First-principles data

When an N atom (bonded to 2 C and Hf, and to Hf of the surface; N-C 1.47 to 1.48 Å, N-Hf 2.52 Å, N-surface Hf 2.18 Å) of intact adsorbed HfCp(NMe2)3 on clean monoclinic HfO2(001) slab (0.95 nm⁻² coverage) is calculated with PBEsol ΔSCF on r²SCAN+rVV10 geometries (remark: not checked against measurements; the surface is metastable, as it has a lower form; partly dissociated, with a bond stretched by over 18%; a bond of the surface opens), the core-level N 1s binding-energy shift (relative to N bonded to 2 C and Hf in gaseous HfCp(NMe2)3, a mean over 3 such atoms) is 0.65 eV.
When a complex of a N-on-O antisite and a N-on-O antisite (NO–NO) in sinoite (disilicon dinitride oxide) (charge -1, spin 1/2, about Cs symmetry, nucleus: N with 2 Si at 1.70 Å, part of the defect and with the most spin) is calculated with hybrid DFT (HSE06) (remark: this charge is never the stable one), the isotropic ¹⁴N hyperfine coupling a is 25.9 MHz, the axial ¹⁴N hyperfine coupling b (A∥ = a + 2b) is 38.0 MHz, the quadrupole coupling eQVzz/h of ¹⁴N is 5.42 MHz, the field-gradient asymmetry η is 0.52, the net spin on the atom (in its Voronoi cell) is 0.824 electrons and the net s spin on the atom (in its PAW sphere) is 0.019 electrons.
We ran r²SCAN on HSE06 geometries on a complex of substitutional S and substitutional S (SC–SC) in carbon in Fd-3m (charge +1, spin 1/2, about C2h symmetry, nucleus: C with 4 C at 1.54 to 1.58 Å, 2.62 Å from the atom with the most spin, mean of 4 alike) and found that its net spin on the atom (in its Voronoi cell) is 0.001 electrons.
When the etch reaction PbF2(s) + HBr(g) → PbFBr(g) + HF(g) of PbF2(s) in Fm-3m is calculated with rev-vdW-DF2//r²SCAN+rVV10 (remark: only r2SCAN+rVV10 has a lab check's verdict), the overall reaction energy per atom removed is 1.74 eV.
When an N atom (bonded to H and 2 C, and to Rh of the surface) of intact adsorbed HNEt2 on clean Rh(111) surface (1.01 nm⁻² coverage) is calculated with r²SCAN ΔSCF on r²SCAN+rVV10 geometries (remark: its lab check passed, but had no case like this), the core-level N 1s binding energy (from the Fermi level, calibrated to one measured line) is 399.63 eV.
When hydrogen interstitial (H_i) in amorphous In-Zn oxide with In:Zn = 2:1 (168-atom model no. 3, EF = E_CBM, chemical potential from ½H2) is calculated with DD-PBE0 (remark: a learned potential made the glass; the activation energy is too high, to judge by measurements), the lowest formation energy plus long-range migration barrier (charge +1) is 0.02 eV.
When cobalt metal in P63/mmc (relaxed [0001] tensile loading at a fixed hydrostatic pressure of −2 GPa, stress and strain measured from equilibrium at that pressure) is calculated with DFT (PBEsol) (remark: past the first instability in PBEsol), the lowest phonon frequency (over a small supercell's wavevectors without the translations, negative if imaginary, at 12.5% tensile strain) is -2.15 THz and the lowest phonon frequency (over a small supercell's wavevectors without the translations, negative if imaginary, at 20% tensile strain) is -3.90 THz.
We ran ωB97X-D3(BJ) on the gas-phase protolysis ScBr3 + (CH3)2NNH2 → Sc(CH3N(CH3)NH)Br2 + HBr and found that its reaction entropy at 298 K and 1 bar is -21.8 J/(mol K) and its zero-point contribution to the reaction enthalpy is -14.7 kJ/mol.
When the reaction Ni(CH2CHCH2)(Cp)* → Ni(cyclo[CCHCHCHCH])(CH2CHCH2)* + H* on Si-terminated NiSi2(111) precovered with 15.6 Ni per nm² (1.15 nm² cell) is calculated with rev-vdW-DF2 (remark: this method missed its lab check on clean surfaces' barriers; it binds differently on the clean surface), the energy of the transition state less that on the clean surface, both relative to the gas is -0.71 eV.
When the etch step (*Ge)(*Si)GeF2 + HF(g) + H2O(g) → (*Si)GeF3 + *GeH + H2O(g) (HF breaking the Ge-Ge back bond, with H2O as the proton's relay; once the site has reacted with 1 HF) on dimerized Si0.5Ge0.5(100)-(2×1) with all dimer atoms singly capped by hydrogen (Ge with initial-state bonds to F at 1.75 and 1.77 Å, to Si at 2.39 Å and to Ge at 2.42 Å, 2.42 Å bond cleaving, in a 1.22 nm² cell) is calculated with r²SCAN+rVV10 (remark: one random arrangement of the alloy), the length of the new Ge-F bond in the product is 1.75 Å and the length of the new Ge-H bond in the product is 1.54 Å.
When an In atom (bonded to 6 O; 2.77 Å from the defect) at an O vacancy with one H 2.6 Å away (charge -1; as H on metal; the missing O was bonded to 1 In and 2 Ga; the metals nearest to the vacant site are Ga at 1.4 Å, In at 1.9 Å, Ga at 2.1 Å, Zn at 3.1 Å and Ga at 3.4 Å) in amorphous In-Ga-Zn oxide (In:Ga:Zn = 1:4:1) is calculated with DFT (r2SCAN) (remark: not checked against measurements; a learned potential made the glass; metals trap two of the electrons, and in HSE06 such forms are almost never as stable as charge +1; without the cell's charged background, about 0.2 eV higher per unit of positive charge; with the core hole its sign may differ), the initial-state In 1s binding-energy shift (relative to its element's mean in the defect-free film) is -0.29 eV and the initial-state In 1s binding-energy shift (relative to the same atom without the defect) is -0.04 eV.
We ran harmonic transition-state theory on rev-vdW-DF2 on bond scission in Mo(PF3)6* to give Mo(PF3)5* and PF3* on Mo(110) with a pre-existing CO adlayer of density 8.0 nm⁻² (simulation cell of 1.75 nm² in the surface plane) (remark: this method missed its lab check on clean surfaces' barriers; may be too fast, as any rise to the separated fragments isn't counted) and found that its log10 of the forward rate constant in s⁻¹ (200 °C) is -1.9, its log10 of the forward rate constant in s⁻¹ (300 °C) is 0.8, its log10 of the forward rate constant in s⁻¹ (400 °C) is 2.7 and its log10 of the reaction probability per collision from the gas (300 °C, if the layer doesn't block it) is -12.9.
When an adlayer of atomic P on Al/Cu-terminated η2-CuAl(001) (axes b < c < a) (simulation cell of 1.23 nm² in the surface plane) is calculated with RPBE//rev-vdW-DF2 (remark: not checked against measurements), the mean formation energy per adsorbate (0.8 per nm², against PH3(g) and H2(g)) is -1.06 eV, the mean formation energy per adsorbate (2.4 per nm², against PH3(g) and H2(g)) is -0.93 eV, the mean formation energy per adsorbate (4.1 per nm², against PH3(g) and H2(g)) is -0.84 eV and the mean formation energy per adsorbate (4.9 per nm², against PH3(g) and H2(g)) is -0.82 eV.
We ran hybrid DFT (HSE06) on substitutional iron (Fe_Ga) with additional hydrogen near the a-HfO2/a-InGaZnO4 heterointerface (depth in a-InGaZnO4 = 2.9 Å, relative to interface 1) (remark: one site in one model) and found that its net spin moment (charge state 0) is 4 μB and its largest Hirshfeld spin of one atom, on Fe (charge state 0) is 3.64 μB.
We ran LC-ωPBE-D3(BJ)/SMD//B3LYP-D4 with no outer waters and a literature proton hydration energy on the reaction [Fe(C6H5O2)(H2O)4]⁺(aq) ⇌ [Fe(C6H4O2)(H2O)4](aq) + H⁺(aq) (ligand, in any protonation state: catecholate) (remark: the same calculation in ωB97M-V/SMD missed its lab check; the method's mean absolute error on like measurements is 4.1 log units) and found that its pKa at 25 °C is 10.0.
When the H-decorated N vacancy close to the interface of Si2N2O on Si(001) (at a depth of 0.2 Å in the Si from interface 1) is calculated with hybrid DFT (HSE06) (remark: one site in one model; the defect moves or rebonds away from this site; not checked against measurements), the binding energy (positive if bound) relative to a free H atom (charge +1 before and after) is 1.91 eV.
When an B atom dissolved interstitially in amorphous W36Si14N50 (initially placed in the largest voids and relaxed, averaged over sites) is calculated with PBEsol on r²SCAN geometries (remark: the same calculation in r2SCAN missed its lab check; a learned potential made the glass; the glass settled further at some sites; single hops understate the barrier to diffusion), the barrier of the easiest single hop is 1.35 eV and the solution energy at the easiest hop's saddle (against bulk B) is 0.98 eV.
When the reaction Al-O-H* + ZrCl4 → Al-O-ZrCl3* + HCl (next cycle's ligand exchange; following O-H* + AlMe3 → O-AlMe2* + CH4 and then O-AlMe2* + H2O → O-AlMe(OH)* + CH4 and then O-AlMe(OH)* + H2O → O-Al(OH)2* + CH4; the grafted Al is bonded to one O and one OH of the surface) on hydroxylated α-cristobalite SiO2(101) (single silanols, 4.9 OH/nm²) (periodic cell with a 1.63 nm² cross section) is calculated with r²SCAN+rVV10 (remark: the starting surface has a lower form), the zero-point correction to the activation barrier (from the adsorbed state) is -0.13 eV, the zero-point correction to the transition-state energy (relative to the separated reactants) is -0.07 eV, the zero-point correction to the adsorption energy before reaction is 0.05 eV and the zero-point correction to the reaction energy (from the separated reactants to the separated products) is -0.09 eV.
When Zr on In's site next to a vacancy of In in bixbyite In2O3 in Ia-3 (charge -1, spin 1/2, on the In site with 6 O at a mean 2.18 Å and the In site with 6 O at a mean 2.19 Å, about C1 symmetry, nucleus: In with 6 O at 2.06 to 2.30 Å, 2.3 Å from the atom with the most spin) is calculated with r²SCAN on HSE06 geometries (remark: this charge is never the stable one; the isotropic part lacks core polarization), the isotropic ¹¹⁵In hyperfine coupling a is -162 MHz and the axial ¹¹⁵In hyperfine coupling b (A∥ = a + 2b) is -2.43 MHz.
We ran hybrid DFT (HSE06) on V_O defect in the interface region of a-La2O3 on a-SiO2 (z = 4.6 Å into a-SiO2 (z = 0 at interface 2), bonding neighbors: 2 Si, EF = 0 at the a-La2O3 VBM, O2 molecules as chemical potential reference) (remark: one site in one model; not checked against measurements) and found that its formation energy (charge 0) is 5.09 eV, its formation energy (charge -1) is 9.76 eV and its formation energy (charge -2) is 14.19 eV.
We ran DFT (r2SCAN) on an In atom (neighbours O at 2.08, 2.13, 2.18, 2.26 and 2.30 Å; H at 1.84 Å; nearest metal Ga at 3.09 Å; 1.84 Å from the defect) at an O vacancy holding one H (charge -1; as H on metal; the missing O was bonded to 1 In and 2 Ga; nearest metals Ga at 1.6 Å, Ga at 1.6 Å, In at 2.3 Å, In at 3.4 Å and Ga at 3.6 Å) in amorphous oxide of In and Ga in the atomic ratio 1:1 (remark: such values missed their lab check, which had only other elements; a learned potential made the glass; metals trap two of the electrons, and in HSE06 such forms are almost never as stable as charge +1) and found that its quadrupole coupling C_Q of ¹¹⁵In is -111 MHz and its field-gradient asymmetry η is 0.39.
When the gas-phase ligand exchange Ir(hfac)(CO)2 + SiH3N(CH3)2 → Ir(N(CH3)2)(CO)2 + SiH3OC(CF3)(CHC(CF3)(O)) (hfac: hexafluoroacetylacetonate) is calculated with ωB97M-V//ωB97X-D3(BJ) (remark: not checked against measurements), the reaction enthalpy at 298 K is 125.9 kJ/mol, the Gibbs energy of reaction at 100 °C and 1 bar is 119.4 kJ/mol, the Gibbs energy of reaction at 200 °C and 1 bar is 117.8 kJ/mol, the Gibbs energy of reaction at 300 °C and 1 bar is 116.3 kJ/mol and the Gibbs energy of reaction at 400 °C and 1 bar is 114.7 kJ/mol.
When Ag on Mo's site in free-standing monolayer 2H-MoSe2 is calculated with r²SCAN+rVV10, the most stable charge with Fermi level in mid gap is 0.00 e.
When gaseous BCl2(NC4H8) (name: dichloro(pyrrolidino)borane) is calculated with binary-encounter-Bethe (BEB) theory on G0W0 levels//ωB97X-D3(BJ) (remark: not checked against measurements), the total electron-impact ionization cross section at 10 eV is 0.0454 Å², the total electron-impact ionization cross section at 12 eV is 0.443 Å², the total electron-impact ionization cross section at 15 eV is 2.63 Å², the total electron-impact ionization cross section at 20 eV is 7.44 Å², the total electron-impact ionization cross section at 30 eV is 14.5 Å² and the total electron-impact ionization cross section at 50 eV is 20.2 Å².
When a Si dangling bond (backed by three N) with Sb in place of the Si near the interface of Si3N4 on the polar faces of Al0.25Ga0.75N (5.1 Å into the amorphous Si3N4 from interface 2, the N face, (000-1), of Al0.25Ga0.75N against Si3N4) is calculated with hybrid DFT (HSE06) (remark: one site in one model), the net spin moment (charge state -1) is 1 μB, the length of the Sb atom's shortest bond, to N (charge state -1) is 2.055 Å, the intrinsic atomic orbital (IAO) charge of the Sb atom (charge state -1) is 0.87 e and the largest Hirshfeld spin of one atom, on Sb (charge state -1) is 0.56 μB.
When an O atom (bonded to 2 In and 1 Ga; 2.58 Å from the defect) at an O vacancy (charge 0; the missing O was bonded to 3 Ga; nearest metals Ga at 1.5 Å, Ga at 1.8 Å, Ga at 2.4 Å, Ga at 2.9 Å and In at 3.6 Å) in amorphous oxide of In and Ga in the atomic ratio 1:5 is calculated with LAK on r²SCAN geometries (remark: such values missed their lab check; a learned potential made the glass), the quadrupole coupling C_Q of ¹⁷O is 3.88 MHz.
We ran DFT-LDA on perovskite-structured GdScO3 ((111) film at 0% biaxial strain, space group Pnma, pseudocubic axes a ≤ b ≤ c, single domain at 0 K and fixed strain) (remark: not checked against measurements; functionals give different space groups) and found that its permittivity between fields of ±1 MV/cm (normal to the film) is 24.9, its polarization induced by 1 MV/cm (normal to the film) is 2.12 μC/cm² and its energy density stored at 1 MV/cm (normal to the film) is 1.06 J/cm³.
We ran DFT (r2SCAN) on CaO in Fm-3m (in tension along [100], other stresses relaxed) and found that its lowest phonon frequency (over a small supercell's wavevectors without the translations, negative if imaginary, at 5% tensile strain) is 4.47 THz and its lowest phonon frequency (over a small supercell's wavevectors without the translations, negative if imaginary, at 7.5% tensile strain) is 2.21 THz.
We ran LAK on r²SCAN geometries on an O atom (bonded to 1 In, 1 Ga and 2 Zn; 2.86 Å from the defect) at an O vacancy holding two H (charge +2; as one H on metal and a hydroxyl; the missing O was bonded to 3 In and 1 Zn; nearest metals In at 2.0 Å, Zn at 2.3 Å, In at 2.4 Å, In at 2.8 Å and Zn at 2.8 Å) in amorphous InGaZnO_x (In/Ga/Zn molar ratio 2/1/3) (remark: such values missed their lab check; a learned potential made the glass) and found that its quadrupole coupling C_Q of ¹⁷O is -1.77 MHz.
We ran LC-ωPBE-D3(BJ)/SMD//B3LYP-D4 on aq. H2O2 oxidation of Ge(OH)F2-SiH3 (Ge-Si bond, SiGe cluster model) (3 more waters included explicitly, 1 mol dm⁻³ etchant, oxidation proceeds stepwise) (remark: this method missed its lab check; in ωB97M-V/SMD it lies below a neighboring minimum, so is no barrier from that side) and found that its Gibbs energy of the second transition state relative to the separated reactants (H transfer, 25 °C) is -4.6 kJ/mol.
We ran r²SCAN+rVV10 on a wurtzite-structured ZnO(0001) thin film with nitrogen-terminated MoN(0001) top and bottom electrodes shorted together (film thickness 8 cation planes, NiAs-structured MoN strained in-plane to match the film, atomically sharp interfaces, single-domain state) (remark: not checked against measurements; an electrode reconstructed; carriers spilled into the film in r2SCAN+rVV10, so barriers and fields reflect a pinned band edge, not the interface) and found that its out-of-plane electric field in the film (negative if it opposes the polarization) is -2.7 MV/cm.
We ran hybrid DFT (HSE06) on a complex of N replacing C and a C-on-Si antisite (NC–CSi) in 4H-carborundum in P63mc (lowest-energy structure taken separately for each charge) (remark: not checked against measurements) and found that its relaxation volume (charge -1, Fermi level at the valence band top) is -7.1 Å³, its relaxation volume (charge -1, Fermi level at the conduction band bottom) is -7.5 Å³, its slope of the formation energy with tensile biaxial strain in the (001) plane (charge -1, Fermi level at the valence band top) is 139 meV/%, its slope of the formation energy with tensile strain under uniaxial stress along [100] (charge -1, Fermi level at the valence band top, minimum over orientations) is -9 meV/% and its slope of the formation energy with tensile strain under uniaxial stress along [100] (charge -1, Fermi level at the valence band top, maximum over orientations) is 183 meV/%.